Simulation summary

r²SCAN on HSE06 geometries run on BN (F-43m), C on B's site next to interstitial H, charge +1, spin 1/2, about C3v symmetry, nucleus: B with 4 N at 1.54 to 1.62 Å, 2.58 Å from the atom with the most spin, mean of 6 alike finished: e²qQ/h for ¹¹B = 0.79 MHz, site spin magnetisation (Voronoi-cell integration) = 0.006 electrons